{"compound": "Al2Ga4InYN8", "space_group": "Pm", "system": "-1.2% uniaxial strain along [100]", "method": "PBEsol", "hole effective mass m_h* harmonically averaged over directions [m₀]": 0.872, "strain energy per atom [meV atom⁻¹]": 1.229, "uniaxial stress σ (positive in tension) [GPa]": -2.554}
{"compound": "Fe2TaTi", "space_group": "Fm-3m", "method": "PBEsol", "K_0 [GPa]": 225}
{"compound": "wurtzite MgTe", "method": "r²SCAN", "calculated minimum direct band gap [eV]": 3.159, "lab value": "band gap = 3.49 eV (β, wurtzite, direct)"}
{"compound": "AlSc2N3", "space_group": "C2/m", "system": "C2/m order with 44% unlike pairs", "method": "PET-OMAD-S+D3(BJ) (machine-learned potential)", "volume per atom [Å³/atom]": 10}